Calculated properties

## B₄ScV [#191]
r2SCAN results
electrons per atom (filled shells, Sc 3d): 2.0
band centre from the Fermi level (filled shells, Sc 3d): -2.86 eV
electrons per atom (filled shells, V 3d): 3.8
band centre from the Fermi level (filled shells, V 3d): -3.12 eV
electrons per atom (filled shells, B 2p): 2.6
band centre from the Fermi level (filled shells, B 2p): -5.05 eV

## PtC₄N₂H₁₆Cl₆ [#71]
r2SCAN+rVV10 results
hole mass (along a): 2.0 m_e

## HoScS3 [Pnma]
r2SCAN results
electron mass (along c): 0.84 m_e
electron mass (along b): 1.2 m_e
electron mass (along a): 2.0 m_e

## LiRhSn₄ [#140]
r2SCAN results
absorption of a small sphere in water (400 to 700 nm): 11 μm²/μm³
absorption of a small sphere in water (700 to 1350 nm): 2.6 μm²/μm³

## ordered Au₂Ga₀.₅Al₀.₅ [#14]
r2SCAN results
plasma frequency: 6.62 eV
rms Fermi velocity: 10.3 ×10⁵ m/s
resistivity times mean free path: 12.2 ×10⁻¹⁶ Ω m²
lowest plasma frequency: 6.15 eV
highest plasma frequency: 7.28 eV
resistivity times mean free path along best axis: 10.4 ×10⁻¹⁶ Ω m²

## SrZn₄Zr [#191]
r2SCAN results
mean interband ε2 from 800 to 2500 nm: 17

## BaCa₂Mg₉ [#166]
r2SCAN results
states at the Fermi level per eV per atom of its element (Ba 5d): 1.15
states at the Fermi level per eV per atom of its element (Ca 3d): 0.91

## Cl₆NpRb₂ [#225]
r2SCAN+U results
volume: 32 Å³ per atom